Q: What does r2SCAN+rVV10 give for Bi2SeS2 [Immm, no. 71]?
A: The Pugh's ratio B/G is 2.75, the longitudinal elastic wave velocity (v_l) is 3.12 km/s, the S-wave velocity V_S is 1.54 km/s, the average sound velocity is 1.73 km/s, the Debye characteristic temperature is 167 K and the minimum lattice thermal conductivity is 0.36 W m⁻¹ K⁻¹.

Task: estimate the r2SCAN meta-GGA result for ScMn3Ge2 [P63/mmc].
Answer: volume per atom 16.4 Å^3/atom

Q: What does r2SCAN meta-GGA give for Ba2Pt4AuAs3 [P-4m2, no. 115]?
A: The heat of formation is -0.73 eV per atom.

Q: What does r2SCAN meta-GGA give for Ba2PtO4 [I41/acd]?
A: The Bader volume averaged over Ba sites is 23.0 Å3, the Bader volume averaged over Pt sites is 12.5 Å3 and the Bader volume averaged over O sites is 12.9 Å3.

Task: estimate the r2SCAN meta-GGA result for Zr2AuAl2 [C2/m, no. 12].
Answer: unscreened intraband plasma energy 3.07 eV, smallest eigenvalue of the unscreened plasma frequency tensor 2.80 eV, lowest plasmon energy 15.44 eV, localized surface plasmon resonance quality factor −ε_1/ε_2 at 633 nm 0.11, solar absorptance α_s (opaque) 45 % and visible light transmittance of a 10 nm film 31 %

Task: estimate the r2SCAN meta-GGA result for W2Fe3Pt4 [C2/m, no. 12].
Answer: plasma frequency 3.17 eV, square root of the mean-square Fermi velocity 3.87 ×10⁵ m/s, bulk resistivity × electron mean free path 20.5 ×10⁻¹⁶ Ω m², minimum unscreened plasma frequency 2.91 eV, maximum Drude plasma frequency 3.59 eV and ρλ along the most favorable axis 16.7 ×10⁻¹⁶ Ω m²

Q: What does r2SCAN meta-GGA give for Mg2Mn3VS8 [C2/m]?
A: The Mn 3d electron count per atom (filled states) is 5.2, the centroid of the occupied Mn 3d PDOS (E_VBM = 0) is -3.37 eV, the V 3d electron count per atom (filled states) is 3.6, the centroid of the occupied V 3d PDOS (E_VBM = 0) is -1.99 eV, the S 3p electron count per atom (filled states) is 5.0 and the centroid of the occupied S 3p PDOS (E_VBM = 0) is -3.16 eV.

Q: What does r2SCAN+rVV10 give for C20H16Cl2O4S2 [P-1]?
A: The effective mass of electrons is 8.70 m_e.

Task: estimate the r2SCAN meta-GGA result for BaAg5Ga2 [Immm, no. 71].
Answer: lightness (L*) 89, CIELAB red-green coordinate a* -1, b* coordinate in CIELAB colour space 10 and colour coordinate C* (CIELAB) 10

Task: estimate the r2SCAN meta-GGA result for La2Rh4AuSb3 [P-4m2, no. 115].
Answer: mean atoms-in-molecules (AIM) charge on La 1.63 e, mean atoms-in-molecules (AIM) charge on Rh -0.70 e, mean atoms-in-molecules (AIM) charge on Au -0.57 e and mean atoms-in-molecules (AIM) charge on Sb 0.04 e

Q: What does r2SCAN meta-GGA give for Ti2CSe [R3m]?
A: The R(450 nm) is 41 %, the R(550 nm) is 39 %, the R(633 nm) is 46 % and the R(650 nm) is 47 %.

Task: estimate the r2SCAN meta-GGA result for Ti2PdAl [Cmmm, no. 65].
Answer: plasma frequency 3.58 eV, square root of the mean-square Fermi velocity 3.51 ×10⁵ m/s, bulk resistivity × electron mean free path 14.5 ×10⁻¹⁶ Ω m², minimum unscreened plasma frequency 2.73 eV, maximum Drude plasma frequency 4.51 eV and ρλ along the most favorable axis 9.83 ×10⁻¹⁶ Ω m²

Q: What does r2SCAN+rVV10 give for In2Te3 [Cc, no. 9]?
A: The Bader volume averaged over In sites is 24.5 Å3 and the Bader volume averaged over Te sites is 43.9 Å3.

Task: estimate the r2SCAN meta-GGA result for Ba2Pt6GaAs [R-3m, no. 166].
Answer: mean atoms-in-molecules (AIM) charge on Ba 1.39 e, mean atoms-in-molecules (AIM) charge on Pt -0.60 e, mean atoms-in-molecules (AIM) charge on Ga 0.73 e and mean atoms-in-molecules (AIM) charge on As 0.11 e

Task: estimate the HSE06 hybrid DFT result for K2Ni2ZrS4 [P-1].
Answer: calculated electronic band gap 0.71 eV

Q: What does r2SCAN meta-GGA give for Cu7Zn [Fm-3m, no. 225]?
A: The Bader volume averaged over Cu sites is 11.7 Å3 and the Bader volume averaged over Zn sites is 11.5 Å3.